Simulation summary

Compound, Symmetry, Theory, Result
V3Re2Ge, "P6_3/mmc, No. 194", r2SCAN meta-GGA, volume 13.5 Å³/atom
Zr3Cu4Ge2, "P-62m, No. 189", r2SCAN meta-GGA, "phonon-limited resistivity at 300 K along the best direction in r2SCAN, with any correction for spin-orbit coupling 72.71 μΩ cm"